DFT results

* tetragonal As1 S3 Y4 in I4/mmm, at the lattice parameters of Y<sub>4</sub>SbS<sub>3</sub>: HSE12s calculated electronic band gap 0.0 eV
* hexagonal Dy2 Ni2 Te1 in P-6m2: HSE06 calculated electronic band gap 0.0 eV
* tetragonal Mg6 N1 Zn2 in P4/mmm: r2SCAN calculated electronic band gap 0.0 eV
* monoclinic As1 Cu3 Se2 Te2 in C2, [001] axis strained uniaxially by +2%: LDA calculated electronic band gap 0.0 eV
* Zr3S3Se2Te in P3m1, -2.4% biaxial strain in the (0001) plane: r²SCAN+D3(BJ)+SOC calculated electronic band gap 0.0 eV
* trigonal Al1 Ga1 P3 Tl1 in P3m1: HSE06 calculated electronic band gap 1.3 eV
* monoclinic ordered GaSb<sub>0.25</sub>As<sub>0.75</sub> in Cm: HSE06 calculated electronic band gap 0.5 eV [observed: GaSb0.25As0.75 (alloy, F-43m): band gap = 1.08 eV (film, 300 K, photoemission)]
* monoclinic Al1 B2 N3 in Cm, at p = 16 GPa: DD-r²SCANH calculated electronic band gap 4.6 eV
* paramontroseite VO<sub>2</sub> in Pnma, (001) plane strained biaxially by -2%: optPBE-vdW calculated electronic band gap 0.0 eV [observed: unstrained VO2 (P21/c): band gap = 0.6 eV (298 K)]
* tetragonal Ag1 As2 In3 S2 in P-4m2, at p = 4.5 GPa: HSE06 calculated electronic band gap 0.9 eV
* orthorhombic Al5 Ir1 in Pmmm, (010) plane strained biaxially by +0.8%: HSE06 calculated electronic band gap 0.0 eV
* Mg4Hg2Se4TeS in Cm: HSE06 calculated electronic band gap 1.4 eV